DFT results

Compound, System, Functional, Wiberg bond order between bismuth and the coordinated ring nitrogen, Smallest Bi–O(hydroxide) Wiberg bond index (WBI), Maximum Bi–OH Wiberg bond index, Wiberg bond index between bismuth and the aqua ligand
aqueous [Bi(CH3N5)2(OH)2(H2O)]⁺, "roughly square pyramidal, singlet, ligand bound by 2 ring N, protonated at ring N ×2; ligand, in any protonation state: 5-aminotetrazolate", ωB97M-V/SMD//B3LYP-D4 with no outer waters, 0.30, 0.62, 0.66, 0.12